First-principles data

a-HfO2 (6.7 OH/nm²), dimethylbis(methylcyclopentadienyl)hafnium adsorbed on a full inhibitor layer of butanethiol (bound by BuSH + OH* → C4H9S* + H2O; 3.3 per nm²), less one molecule per cell,, 1.19 nm² cell; r²SCAN+rVV10 (remark: one patch of a glass that a learned potential made); shortest distance from the molecule's C to an inhibitor's H: 2.40 Å; height of the precursor's Hf above the undisturbed layer's top heavy atom: 2.1 Å; net Bader charge of the adsorbed molecule: 0.00 e
clean copper (111) surface, bis(ethylcyclopentadienyl)ruthenium adsorbed on a full inhibitor layer of acetic acid (bound by AcOH → C2H3O2* + ½ H2; 6.7 per nm²), 1.48 nm² cell; r²SCAN+rVV10; shortest distance from the molecule's C to an inhibitor's H: 2.47 Å; height of the precursor's Ru above the undisturbed layer's top heavy atom: 3.2 Å; net Bader charge of the adsorbed molecule: 0.02 e